Calculated properties

Task: estimate the ωB97M-V//ωB97X-D3(BJ) result for gaseous MoO(OMe) (name: methoxooxomolybdenum) (remark: the doublet is spin-contaminated, so the true gap may differ much).
Answer: change in electronic energy from quartet to doublet 0.50 eV

Q: What does ωB97M-V//ωB97X-D3(BJ) give for gaseous MnCl(CO)2⁻ (quartet, anion of: dicarbonylchloromanganese) (remark: the doublet is spin-contaminated, so the true gap may differ much; a ground state's spin is unsure; spin-contaminated)?
A: The change in electronic energy from quartet to doublet is 0.33 eV.